At the GLLB-SC level, PbFCl-type BaFI shows an average electron effective mass of 0.47 m₀. According to PBEsol, AlB2-type CaSi2 (space group P6/mmm) has a DOS within ~0.4 eV of E$_F$ of 0.484 states/eV per atom, a second-order elastic constant C$_{11}$ of 81.97 GPa, a second-order elastic constant C$_{12}$ of 98.58 GPa, a second-order elastic constant C$_{13}$ of 30.64 GPa, a second-order elastic constant C$_{33}$ of 81.60 GPa and a second-order elastic constant C$_{44}$ of 44.46 GPa.